At the DFT (PBE) level, PtIr7Ge7Si (space group Cm) shows a density of states within about 0.4 eV of the Fermi energy of 0.376 states/eV per atom. At the PBE+D3(BJ) level, the tin tungsten molybdenum sulfide SnW2MoS8 (space group P3m1) (-3% uniaxial strain along [11-20], other dimensions held) shows a density of states within about 0.4 eV of the Fermi energy of 0.101 states/eV per atom, a strain energy Es of 11.58 meV atom⁻¹ and a uniaxial stress (+ tensile, − compressive) of -6.600 GPa.